Compound	System	Theory	Closest Mn-Si separation at the solute atom [Å]	Atoms-in-molecules (AIM) charge of the Mn solute atom [e]	Hirshfeld spin moment of the Mn solute [μB]	Voronoi cell volume of the Mn solute [Å³]
substitutional Mn on the Co site at the Σ3 (112)[1-10] symmetric tilt grain boundary in CoSi2 (fluorite structure)	site of lowest segregation energy, one solute atom per 1.04 nm²	DFT-r2SCAN	2.38	0.04	2.09	13.4